{"compound": "monoclinic Al₂GaIn₃As₅P", "space_group": "No. 8", "method": "SCAN+rVV10", "remark": "doubtful: it includes the strain energy of another functional's geometry", "enthalpy of mixing ΔH_mix from the Cm end members In₃GaAl₂As₆ and In₃GaAl₂P₆ [meV per atom]": -0.235}